Calculated properties

[DFT (PBEsol)] GeMgO3Zn (P3m1): mh* (harmonic average over directions) = 2.912 mₑ
[vdW-DF] Ge3Ni2PdTaTi2 (Amm2) (remark: doubtful: the average over energy may be far from the value at the Fermi level itself, and can even change the other way): mean density of states in a window of roughly ±0.2 eV centred on EF = 0.599 states/eV per atom
[DFT (PBEsol)] GeN4OSeSi3 (P1): effective mass of electrons = 0.68 mₑ
[DFT (PBE)] MgZn3Se4 (Pm): mh* (harmonic average over directions) = 0.311 mₑ